defect complex of an oxygen vacancy and an added chlorine atom near the a-ZrO2/a-Al2O3 heterointerface, distance from interface 1 into the amorphous Al2O3: 0.1 Å; r²SCAN (remark: one site in one model; the glass itself may hold the carrier; the same calculation in HSE06 missed its lab check); (+1/0) charge transition level above the a-ZrO2 VBM: 3.78 eV
O_i point defect near the interface of a-ZrO2 on a-SiO2, 0.6 Å deep in the amorphous ZrO2 measured from interface #1, number of bonds: 2 to O for charge +2 e, 2 to Si and 1 to Zr for charge -2 e; HSE (remark: one site in one model; the defect moves or rebonds away from this site; its depth differs with its charge; this method missed its lab check); (+2/+1) charge transition level above the a-ZrO2 VBM: 0.07 eV; trap depth below the conduction band of amorphous ZrO2, +2/+1 transition: 4.99 eV; (+2/+1) charge transition level above the a-SiO2 VBM: 0.84 eV; trap depth below the conduction band of amorphous SiO2, +2/+1 transition: 6.64 eV